DFT results

Crystal  Case  Method  Remark  Emission FWHM at 0 K for hole capture in charge state -3 [eV]
GaN  substitutional Zn impurity at the Ga site paired with a Ga vacancy, net spin 2 μB at charge -2 and 1 μB at charge -3, in a metastable form at charge -3  DD-r2SCAN  the pair isn't bound at some charges; such values missed their lab check  0.39